{"formula": "BaPdGe2", "sg": "R-3m", "case": "(11-20) surface, 4.3 Å film", "xc": "r2SCAN", "remark": "doubtful", "DOS within ~0.2 eV of EF [states/eV per atom]": 0.495}
{"formula": "AlB3PAs3", "sg": "Pm", "xc": "r2SCAN", "cell parameter a [Å]": 5.792, "lattice parameter b [Å]": 3.461, "lattice parameter c [Å]": 6.135}
{"formula": "Ge10 Si1 Sn1", "sg": "P3m1, #156", "case": "point defect Ge_{Sn}⁰, 48-atom cell, from the pure elements", "xc": "r2SCAN", "formation enthalpy [eV]": -0.30}
{"formula": "SrCaSSe", "sg": "R3m", "case": "neutral S vacancy, 28-atom cell", "xc": "mBEEF", "theoretical largest gap near EF [eV]": 2.122, "theoretical energy gap between occupied and unoccupied states [eV]": 0.679}
{"formula": "Cs2 La1 Lu1 S4", "sg": "P3̄m1, #164", "case": "point defect Sr_{La}, 1 in 4", "xc": "r2SCAN", "cell parameter a [Å]": 4.159, "lattice parameter c [Å]": 16.18, "mean dopant-site bond length (CN = 6) [Å]": 2.955, "atomic volume change ΔΩ/Ω0 [%]": 0.022}
{"formula": "Ca1 Co2 P2", "sg": "P4/nmm, #129", "case": "(100) facet, 11.5 Å film", "xc": "BEEF-vdW", "remark": "doubtful: it includes the strain energy of another functional's geometry", "specific surface energy [J/m2]": 1.06}
{"formula": "In2Al4P5Sb", "sg": "P3m1", "xc": "TPSS", "theoretical largest gap near EF [eV]": 0.466, "theoretical energy gap between occupied and unoccupied states [eV]": 0.466}
{"formula": "Hf1 Ru3 Sc2", "sg": "P4/mmm, #123", "xc": "rev-vdW-DF2", "DOS within ~0.2 eV of EF [states/eV per atom]": 0.599}
{"formula": "BiTaO4", "sg": "P-1", "case": "Fe substituting for Ta (site 2 of 2), 25% Fe", "xc": "OFR2", "remark": "doubtful: the moment doesn't fit the electron count, so bands are partly filled on this k-mesh", "net spin magnetisation per cell [μB]": 2.043, "highest spin magnetic moment among all atomic sites [μB]": 1.978}
{"formula": "Ge1 Sc2 Si1 V2", "sg": "P4mm, #99", "case": "point defect Sc_{V}⁰, 24-atom cell, from the pure elements", "xc": "LDA", "remark": "doubtful: it includes the strain energy of another functional's geometry", "formation enthalpy [eV]": -0.10}
{"formula": "CaRh2GeP", "sg": "I4mm", "xc": "mBEEF", "DOS within ~0.4 eV of EF [states/eV per atom]": 0.450}
{"formula": "Ba3 Cs2 Cu2 S10 Sb2", "sg": "P1̄, #2", "case": "point defect Sn_{Sb}, 1 in 4", "xc": "r²SCAN+D3(BJ)-ATM", "substitution energy [eV]": 0.29}
{"formula": "L12 titanium trialuminide", "sg": "Pm3̄m, #221", "xc": "HSEsol", "DOS within ~0.4 eV of EF [states/eV per atom]": 0.434}
{"formula": "In2 Ni1 Sc3", "sg": "P4/mmm, #123", "xc": "WC", "theoretical Eg [eV]": 0.00}
{"formula": "Al1 Hf1 Pt1 Rh1", "sg": "I4̄m2, #119", "case": "point defect Si_{Al}, 1 in 8", "xc": "r²SCAN+D3(BJ)-ATM+SOC", "DOS within ~0.4 eV of EF [states/eV per atom]": 0.422}
{"formula": "Bi1 Br6 In1 K2", "sg": "R3, #146", "case": "point defect Sb_{Bi}, 1 in 4", "xc": "r2SCAN", "cell parameter a [Å]": 8.055, "lattice parameter c [Å]": 20.76, "mean dopant-site bond length (CN = 6) [Å]": 2.830, "atomic volume change ΔΩ/Ω0 [%]": -0.551}